Simulation summary

r2SCAN meta-GGA run on ZrNi₉Al₂ in P4/mmm, #123 finished: width of the photon-energy range with hyperbolic dispersion = 0.00 eV, average interband contribution to Im(ε) in the 800–2500 nm range = 47